compound	space group	theory	shear modulus [GPa]	Young's modulus [GPa]
Ta6Nb4O7	P4/mmm	DFT-r2SCAN	111	291
RaAu	Pm-3m	DFT-r2SCAN	12	33